First-principles data

B82 Ni₂In by r²SCAN (remark: doubtful: the average over energy may be far from the value at the Fermi level itself, and can even change the other way) -> density of states within about 0.2 eV of the Fermi level 0.584 states/eV per atom
Mo2WN3 [P-6m2] by LDA -> density of states within about 0.2 eV of the Fermi level 0.547 states/eV per atom
MoPI [P6̄m2] by PW91 -> density of states within about 0.2 eV of the Fermi level 0.685 states/eV per atom
TiSeTe, sheet, +1% uniaxial strain along a shortest lattice vector by LDA -> density of states within about 0.2 eV of the Fermi level 0.450 states/eV per atom, energy relative to the unstrained cell 0.567 meV/atom, uniaxial stress, positive in tension 0.507 N/m